orthorhombic ScGa$_2$(010) in Cmmm; r²SCAN (remark: on (010), with the saddle 0.12 eV below the gas); DFT-r2SCAN reaction barrier for H$_2$O dissociation starting from the free molecule and clean surface 0.00 eV